Computed values

SnTa2CGe2 (I-4m2) was studied in RPBE, where its cell volume per atom equals 23 Å^3/atom.

Within PBE+rVV10L, ZrSe2 (zirconium(IV) selenide) (P-3m1) is found to have a cell volume per atom of 26 Å^3/atom.

AuAgO8Br2 (R3m) (P = 3 GPa) was studied in PBE+D3(BJ), where its cell volume per atom equals 18 Å^3/atom.

Na2Mn3SbO8 (P31c) was studied in PBE+U, where its cell volume per atom equals 12 Å^3/atom.